Calculated properties

formula	space group	theory	result
Ca2RhO4	Cmmm	r2SCAN meta-GGA	mean Ca Bader volume 11.8 Å3; mean Rh Bader volume 11.9 Å3; mean O Bader volume 15.3 Å3
BiInGa2S6	C2/c	r2SCAN meta-GGA	mean Bi Bader volume 21.8 Å3; mean In Bader volume 15.6 Å3; mean Ga Bader volume 12.9 Å3; mean S Bader volume 28.3 Å3
Ag4AuTe5	I4/m	r²SCAN+rVV10	mean Ag Bader volume 19.5 Å3; mean Au Bader volume 21.7 Å3; mean Te Bader volume 28.6 Å3
LiAu2	Cmcm	r2SCAN meta-GGA	mean Li Bader volume 3.4 Å3; mean Au Bader volume 22.5 Å3
Sr3Rh2Ga2	Pbcm	r2SCAN meta-GGA	mean Sr Bader volume 20.9 Å3; mean Rh Bader volume 28.9 Å3; mean Ga Bader volume 27.0 Å3
RbGeH3	P21/m	r2SCAN meta-GGA	mean Rb Bader volume 29.1 Å3; mean Ge Bader volume 26.7 Å3; mean H Bader volume 12.7 Å3
Zr3Co8Al	R3m	r2SCAN meta-GGA	mean Zr Bader volume 13.4 Å3; mean Co Bader volume 13.7 Å3; mean Al Bader volume 11.4 Å3
YPdSn3	Cmmm	r2SCAN meta-GGA	mean Y Bader volume 18.6 Å3; mean Pd Bader volume 22.9 Å3; mean Sn Bader volume 27.4 Å3
211 MAX phase Nb2AlC	-	r2SCAN meta-GGA	mean Nb Bader volume 14.6 Å3; mean Al Bader volume 18.0 Å3; mean C Bader volume 11.0 Å3
CdBeTe2	P-4m2	r²SCAN+rVV10	mean Cd Bader volume 23.6 Å3; mean Be Bader volume 3.3 Å3; mean Te Bader volume 42.7 Å3
MnCo2	Fd-3m	r2SCAN meta-GGA	mean Mn Bader volume 11.9 Å3; mean Co Bader volume 12.5 Å3
CuMgO2	I41/amd	r²SCAN+U	mean Cu Bader volume 9.4 Å3; mean Mg Bader volume 4.5 Å3; mean O Bader volume 12.4 Å3
Mg2Pt	I4/mcm	r2SCAN meta-GGA	mean Mg Bader volume 7.9 Å3; mean Pt Bader volume 40.3 Å3
Ti2AgGa	P4/mmm	r2SCAN meta-GGA	mean Ti Bader volume 12.1 Å3; mean Ag Bader volume 21.2 Å3; mean Ga Bader volume 19.7 Å3
W2MnB2	P4/mbm	r2SCAN meta-GGA	mean W Bader volume 13.1 Å3; mean Mn Bader volume 9.6 Å3; mean B Bader volume 8.7 Å3
LiTa3Ir4Sb4	I-42m	r2SCAN meta-GGA	mean Li Bader volume 3.5 Å3; mean Ta Bader volume 14.8 Å3; mean Ir Bader volume 24.3 Å3; mean Sb Bader volume 23.0 Å3